Simulation summary

formula & space group & case & theory & ionization potential [eV] \\
\hline
CaGaGeH & P3m1 & (11-20) surface, 4.2 Å film & optB86b-vdW & 4.18 \\